Simulation summary

Calculations on a short-circuited Mo(110)/ZrO2(001)/Mo(110) capacitor with a polar Pca2_1 film (8 cation planes thick, bcc Mo strained to fit the film, abrupt single-domain model, polarization counted from cubic fluorite, with 1/2 O added and 1/2 H added for each outermost cation at its top interface, polarized toward the top interface) with TASK on r2SCAN+rVV10 geometries (remark: not checked against measurements) yield an electric field in the film perpendicular to the interfaces (positive in the polarisation direction) of -0.5 MV/cm.

With ωB97M-V/SMD//B3LYP-D4, we obtain for the intermediate in the aqueous cleavage of the Ti-O bond of TiF3-OSi(OH)3 (a cluster model of a silicate of Ti) by F⁻ (3 further explicit waters, etchant at 1 mol/L, a path on which the metal first binds the new group; at this point: with the bond whole and a new group other than water on the metal) a Ti-O WBO (bond to leaving group) of 0.18, a net atomic charge of the titanium centre from intrinsic atomic orbitals of 1.61 e and a net atomic charge of the leaving O from IAO population analysis of -0.89 e.

With ωB97M-V/SMD//B3LYP-D4, we obtain for the second transition state in the aqueous cleavage of the Ge-O bond of GeH2(GeH3)-OH (a cluster model of germanium) by OH⁻ (3 further explicit waters, etchant at 1 mol/L, associative path; at this point: Ge-O breaks and H transfer) a Ge-O WBO (bond to leaving group) of 0.22, a net atomic charge of the germanium centre from intrinsic atomic orbitals of 0.67 e and a net atomic charge of the leaving O from IAO population analysis of -0.87 e.

Calculations on a suspended (001)-oriented film, 2.12 nm in thickness, of Os2Al3 in I4/mmm (slab of 15 atomic planes cleaved to leave Al 1.26 Å above the underlying Os plane on each face, conduction along [110] at 300 K) with r2SCAN (remark: not checked against measurements) yield a ballistic conductance per unit width at E − EF = -0.2 eV of 18.7 G₀/nm, a ballistic conductance per unit width at E − EF = -0.1 eV of 16.0 G₀/nm, a ballistic conductance per unit width at E − EF = +0.1 eV of 12.8 G₀/nm and a ballistic conductance per unit width at E − EF = +0.2 eV of 11.6 G₀/nm.

With r2SCAN molecular dynamics, we obtain for one impact of a neutral 25 eV Ar atom on free monolayer of h-BN (incident along the normal, on a line that passes 0.71 Å from B at the top and 0.73 Å from N at the top, slab at 0 K) (remark: not checked against measurements; one trajectory, not a mean) a number of substrate bonds left broken of 0.00.

With DD-r2SCAN, we obtain for Y on Ge's site next to a vacancy of O in α-quartz GeO2 in P3121 (in its lowest form at each charge) (remark: not checked against measurements) a relaxation volume ΔV_rel of the +1 charge state, Fermi energy at the valence band edge of -0.3 Å³, a relaxation volume for q = +1, EF at the CBM of 7.3 Å³, a strain derivative of the defect formation energy, dE_f/dε, for biaxial tension in the (001) plane, q = +1, EF at the VBM of 1 meV/%, a minimum ∂E_form/∂ε over orientations, uniaxial tension along [100] with lateral relaxation, charge state +1, Fermi level at Ev of -14 meV/% and an upper limit over orientations of the formation energy vs. tensile strain slope, uniaxial stress along [100], charge +1, Fermi energy at the valence band edge of 15 meV/%.

Calculations on an O atom (bonded to 2 In and 2 Zn; 3.80 Å from the defect) at an O vacancy (charge 0; the missing O was bonded to 1 Ga and 3 Zn; nearest metals Zn at 1.2 Å, Ga at 1.9 Å, Zn at 2.3 Å, Zn at 2.6 Å and Zn at 3.6 Å) in amorphous mixed oxide of indium, gallium and zinc in the atomic proportions 2:1:2 with HSE06 on r2SCAN geometries (remark: such values missed their lab check; a learned potential made the glass) yield an electric quadrupole coupling constant C_Q of the O-17 nucleus of -1.29 MHz.

Calculations on the gas-phase abstraction Zn(CH3)2 + O → Zn(CH2)(CH3) + OH with transition-state theory with Eckart tunneling on ωB97M-V//ωB97X-D3(BJ) (remark: in ωB97M-V at 300 °C it's limited by collisions, so only an upper bound; overstated, as the saddle lies below the reactants; the pair may be trapped as a complex) yield a log₁₀ of the second-order rate constant (cm³ molecule⁻¹ s⁻¹) in the infinite-pressure limit at 100 °C of -9.2, a log₁₀ of the second-order rate constant (cm³ molecule⁻¹ s⁻¹) in the infinite-pressure limit at 200 °C of -9.2, a log₁₀ of the second-order rate constant (cm³ molecule⁻¹ s⁻¹) in the infinite-pressure limit at 300 °C of -9.1 and a log₁₀ of the second-order rate constant (cm³ molecule⁻¹ s⁻¹) in the infinite-pressure limit at 400 °C of -9.1.

Calculations on the band of the Mo-Cl stretch of Cl bonded to Mo (mixed with the Mo-O stretch of OH bonded to Mo and Si; 2 modes per cell) at the reacting site before the step O-H* + O-MoCl4* → (O)2MoCl3* + HCl (earlier: MoCl5 binds at O-H and loses Cl as HCl) on amorphous SiO2 surface with 4.1 OH groups per nm² (in-plane cell area of 1.5 nm²) with rev-vdW-DF2 (remark: one small patch, and a learned potential made the glass) yield an average length of the stretching bonds of 2.248 Å.

With RPBE//rev-vdW-DF2, we obtain for adsorbed SiFCH3 on Si-terminated Mo5Si3(110) (remark: the same calculation in rev-vdW-DF2 missed its lab check) a formation energy referenced to gas-phase CH4, SiH4, HF and H2 of -1.13 eV.

With r2SCAN, we obtain for rhodium in Fm-3m (under uniaxial tension along [211], all other stress components relaxed) (remark: run without spin, though a magnetic state lies lower at the highest stress; past the first instability in r2SCAN) a length of the most stretched Rh–Rh bond at 10% tensile strain of 2.878 Å, a length of the most stretched Rh–Rh bond at 12.5% tensile strain of 2.927 Å, a length of the most stretched Rh–Rh bond at 15% tensile strain of 2.977 Å and a length of the most stretched Rh–Rh bond at 17.5% tensile strain of 3.027 Å.

Calculations on CH3Br adsorbed on Si-terminated ZrSi2(021) (axes c < a < b) with optB88-vdW//rev-vdW-DF2 (remark: the same calculation in rev-vdW-DF2 missed its lab check on binding energies) yield a Gibbs free energy change on adsorption (harmonic) at 200 °C and 10 Pa of 0.51 eV, a Gibbs free energy change on adsorption (harmonic) at 300 °C and 10 Pa of 0.73 eV and a Gibbs free energy change on adsorption (harmonic) at 400 °C and 10 Pa of 0.95 eV.